Mn5Si2Al [No. 139], on the lattice of Mn5Ga2Al; PBEsol+DMFT; largest lasting moment of a d shell in the paramagnet: 2.608 μB; largest instantaneous moment of a d shell: 3.025 μB
Ba2UCrO6 [No. 225]; HSE06; largest spin moment on one atom: 2.809 μB
GaInO3 [R3m]; HSE06; calculated smallest direct gap: 2.223 eV [experiment: GaInO3 (β-Ga2O3 type, C2/m): band gap 3.3 eV (approximate)]
SrPb4Te2Se3 [Cm], on the lattice of CaPb4Te2Se3; HSE06; mean distance to the nearest neighbour: 3.072 Å; mean distance from the Sr site to its 6 nearest neighbours: 3.165 Å
CdSnSeTe, nanosheet, +2% biaxial strain in its plane; r²SCAN; mean distance to the nearest neighbour: 2.787 Å; height between the outermost atoms: 4.964 Å; shortest distance from Te to its first shell of neighbours: 2.729 Å; longest distance from Te to its first shell of neighbours: 2.729 Å
Ti2NbTe4 [C2/m], +2.25% biaxial strain in the (001) plane, other dimensions held; r²SCAN; density of states within about 0.2 eV of the Fermi level: 0.616 states/eV per atom; spin polarisation near the Fermi level: 41.41 %; largest spin moment on one atom: 0.782 μB
RhCo6Pd [No. 187]; r²SCAN; density: 9.926 g/cm³; mean distance to the nearest neighbour: 2.478 Å; lattice constant a: 5.161 Å; lattice constant c: 4.083 Å; mean distance from the Pd site to its 12 nearest neighbours: 2.578 Å
IrCu [No. 221]; optB88-vdW; formation energy: 0.3 eV per atom
ZrSiS4 [No. 141], at 4 GPa; HSE06; lattice constant a: 8.154 Å; lattice constant c: 7.282 Å; density: 3.397 g/cm³; mean distance to the nearest neighbour: 2.178 Å; shortest distance from S to its first shell of neighbours: 2.091 Å; longest distance from S to its first shell of neighbours: 2.091 Å
CoNi5Cu4 [No. 123]; SOGGA; density of states within about 0.2 eV of the Fermi level: 1.094 states/eV per atom; largest spin moment on one atom: 1.655 μB
NbPt6Ga [No. 123]; HSE06; volume: 15 Å³ per atom
Zr5Te4 [No. 87]; revTPSS; density of states within about 0.2 eV of the Fermi level: 0.619 states/eV per atom
3R-LaCuO2, -1.6% biaxial strain in the (10-10) plane; HSE06; mean electron effective mass: 0.66 electron masses
A15 V3Sn [Pm-3n], -1.5% biaxial strain in the (111) plane, other dimensions held; r2SCAN+SOC (remark: doubtful: the average over energy may be far from the value at the Fermi level itself, and can even change the other way); density of states within about 0.2 eV of the Fermi level: 1.405 states/eV per atom
YCuNiGe2 [No. 119]; HSE06 (remark: doubtful: it includes the strain energy of another functional's geometry); formation energy: -0.7 eV per atom
LuOF [No. 166]; GGA-PBEsol; mean electron effective mass: 0.40 electron masses